{"formula": "rhombohedral As3Rh4SbSe4", "sg": "R3", "xc": "r2SCAN", "formation energy [eV per atom]": -0.6}
{"formula": "YAlO3", "sg": "Pmc21", "xc": "r2SCAN+rVV10", "formation energy [eV per atom]": -3.6, "observed": "YAlO3 (perovskite, Pnma): formation enthalpy -1813.4 kJ/mol (298 K)"}
{"formula": "Cr3WSi8", "sg": "C222", "xc": "HSE06", "formation energy [eV per atom]": 0.0}
{"formula": "hexagonal AgKSe", "sg": "P63/mmc", "xc": "HSE06", "formation energy [eV per atom]": -0.8}
{"formula": "monoclinic BaPb3S6Sr2", "sg": "C2/m", "xc": "LDA", "remark": "doubtful: it includes the strain energy of another functional's geometry", "formation energy [eV per atom]": -1.4}
{"formula": "hexagonal Hf3ScZr2", "sg": "P-62m", "xc": "PET-OMat-S (machine-learned potential)", "formation energy [eV per atom]": 0.0}
{"formula": "AlCZr2 MAX phase", "xc": "TM", "formation energy [eV per atom]": -0.7}
{"formula": "tetragonal AuLa3N3", "sg": "P4/mmm", "xc": "BEEF-vdW", "formation energy [eV per atom]": -1.2}